First-principles data

Pt (111), bare, HfCl4 adsorbed on a full inhibitor layer of acetic acid (bound by AcOH → C2H3O2* + ½ H2; 7.2 per nm²), at a gas pressure of 10 Pa, in a 1.67 nm² simulation cell
functional: transition-state theory on optB88-vdW//r2SCAN+rVV10
remark: not checked against measurements; with estimated vibrations
log10 of the equilibrium fractional coverage by the intact molecule at 250 °C, ignoring reactions: -9.3

reactant complex (RC) of MoOCl4(g) + cyclo[OSiH2OSiH2OSiH2OSiH2](g) → MoO(OSiH2OSiH2OSiH2OSiH2Cl)Cl3(g), singlet; second reactant: a molecular model of a siloxane ring of four Si; surface modeled: silica
functional: r2SCAN-D4//ωB97X-D3(BJ)
remark: not checked against measurements
enthalpy relative to the separated reactants at 298 K: -29.7 kJ mol⁻¹